Computed values

With HSE06 hybrid DFT, we obtain for a tantalum-for-aluminum substitution in zincblende AlSb (remark: spin-orbit coupling matters here, and is left out; less sure for a partly filled d or f shell) a (+/0) thermodynamic transition level above the valence band edge of 0.34 eV and a (+/0) thermodynamic transition level below the conduction band edge of 1.41 eV.

With PBEsol on HSE06 geometries, we obtain for the oxygen self-interstitial in β-Ga<sub>2</sub>O<sub>3</sub> (C2/m, monoclinic) (charge -1, spin 1/2, about Ci symmetry, nucleus: Ga with 4 O at 1.83 to 1.91 Å, 4.58 Å from the atom with the most spin, mean of 2 alike) (remark: this charge is never the stable one; the isotropic part lacks core polarization) a ⁶⁹Ga isotropic hyperfine coupling of -4.58 MHz and a Ga-69 dipolar hyperfine constant A<sub>dip</sub> (A∥ = A<sub>iso</sub> + 2A_dip) of 0.61 MHz.

With ωB97M-V//PBE0-D3(BJ), we obtain for the gas-phase reaction SiCl3(OtBu) → SiCl3 + OtBu (remark: not checked against measurements) a BDE_298 of 498.1 kJ/mol, a G(products) − G(reactants) at 298 K and 1 bar of 442 kJ/mol, a G(products) − G(reactants) at 500 K and 1 bar of 402 kJ/mol and a G(products) − G(reactants) at 700 K and 1 bar of 362 kJ/mol.

With LAK on r2SCAN geometries, we obtain for an O atom (bonded to 2 In and 1 Zn; 3.41 Å from the defect) at an O vacancy holding one H (charge +1; as H on metal; the missing O was bonded to 2 In, 1 Ga and 1 Zn; nearest metals Zn at 2.0 Å, In at 2.1 Å, Ga at 2.3 Å, In at 2.5 Å and Zn at 3.2 Å) in amorphous In-Ga-Zn-O (In:Ga:Zn = 3:1:2) (remark: such values missed their lab check; a learned potential made the glass) a ¹⁷O quadrupolar coupling constant C_Q of 4.93 MHz.

With ωB97M(2) with measured sublimation enthalpies, we obtain for the deposition of solid Ir from IrF<sub>6</sub> vapor and 3/4 equiv of gaseous Si<sub>2</sub>H<sub>6</sub> with 3/2 SiF<sub>4</sub> and 9/4 H<sub>2</sub> as gaseous byproducts (remark: the same calculation in ωB97M-V missed its lab check) a reaction enthalpy ΔH at T = 298 K of -15.21 eV.

With optB88-vdW//rev-vdW-DF2, we obtain for the reaction Al(C2H5)(hfac)* → Al(hfac)* + C2H5* on Al-terminated θ-CuAl2(001) (hfac: hexafluoroacetylacetonate) (remark: the same calculation in rev-vdW-DF2 missed its lab check) an energy barrier for the surface reaction from the adsorbed initial state of 1.16 eV.

Calculations on an ordered monolayer of the thiol C4H10S (R-SH → RS* + ½ H2, R = butyl) on bare TiN(100) surface (packing density 4.48 molecules/nm², 2 per supercell) with optB88-vdW on rev-vdW-DF2 geometries (remark: not checked against measurements; noisy by about 0.05 eV) yield a bare-substrate work function of 3.19 eV.

With DFT-LDA, we obtain for Lu/Ta co-substituted ZrO<sub>2</sub> (monoclinic, P21/c) with cation fractions of 6.25% and 6.25%, respectively (no applied stress, one SQS realization with cell contents Zr<sub>28</sub>Lu<sub>2</sub>Ta<sub>2</sub>O<sub>64</sub>) an average clamped static dielectric constant of 19.7, a smallest principal static relative permittivity, strain-clamped of 15.9, a second-largest principal static permittivity at constant strain of 20.6 and a largest principal static dielectric constant at fixed strain of 22.5.

With rev-vdW-DF2, we obtain for CH<sub>3</sub>CHCHCCH adsorbed on the Al/Ir-terminated IrAl(110) surface a change in zero-point energy upon adsorption of 0.05 eV, a q<sub>Bader</sub>(ads) of -1.03 e, an adsorbate-induced work function change, one adsorbate per 1.02 nm² of -0.74 eV and a maximum harmonic vibrational wavenumber of the adsorbate of 3024 cm⁻¹.

With DFT (PBEsol), we obtain for zinc blende Zn0.67Mg0.33O with uncompensated vacancies on 2.08% of the O sites (no applied stress, one SQS realization with cell contents Zn<sub>32</sub>Mg<sub>16</sub>O<sub>47</sub>) (remark: not checked against measurements) an energy difference from the wurtzite phase, E − E<sub>wurtzite</sub> of 23.1 meV per formula unit.

With scalar-relativistic LDA, we obtain for an isolated Nb⁰–Sn⁰ atom pair (lowest-lying state found, classical elastic scattering, repulsive part of the interaction, vs. relative kinetic energy) (remark: not checked against measurements) a σ<sub>m</sub> at 100 eV of 5.26 Å², a σ<sub>m</sub> at 300 eV of 3.31 Å², a σ<sub>m</sub> at 1000 eV of 1.85 Å² and a σ<sub>m</sub> at 3000 eV of 1.00 Å².

Calculations on an isolated Ne⁰–As⁰ atom pair (lowest-lying state found, classical elastic scattering, repulsive part of the interaction, vs. relative kinetic energy) with scalar-relativistic CCSD(T) (remark: not checked against measurements) yield a σ<sub>m</sub> at 100 eV of 2.74 Å², a σ<sub>m</sub> at 300 eV of 1.65 Å², a σ<sub>m</sub> at 1000 eV of 0.788 Å² and a σ<sub>m</sub> at 3000 eV of 0.357 Å².